Computed values

Compound, Symmetry, Case, Theory, Remark, Substitution energy [eV]
α2-AlTi₃, -, "Ag dopant on an Al site (AgAl), 1/6 substitution", mBEEF, -, 1.48
CsCl-type RuV, -, "Mo dopant on a vanadium site (Mo_V), 1/16 substitution", DFT-PBEsol, -, 0.90
Nb₂SrBa₃O₉, P3̄m1, "Sn dopant on a Nb site (SnNb), 1/4 substitution", DFT (LDA), doubtful: it includes the strain energy of another functional's geometry, 6.60
D022 InPd₃, -, "Pt dopant on a Pd site (PtPd) (site 1 of 2), 1/24 substitution", DFT-HSE06, -, 0.25
GaPO₂S₂, P1, "Sb dopant on a S site (SbS) (site 1 of 2), 1/12 substitution", DFT-HSE06, -, 2.23
InSbF6, C2/m, "Pb substituting for In, 1 in 4", SevenNet-l3i5 (machine-learned potential), doubtful: it relaxed to a cell whose proportions differ from the given one's by over 8%, 0.95
K2Pb2AsSb, P3m1, "Ge substituting for Sb, 1 in 4", optB88-vdW, -, 0.96
NbZr₃C₄, Cmmm, "Hf dopant on a Zr site (HfZr) (site 1 of 2), 1/12 substitution", DFT-HSE06, doubtful: it includes the strain energy of another functional's geometry, -0.04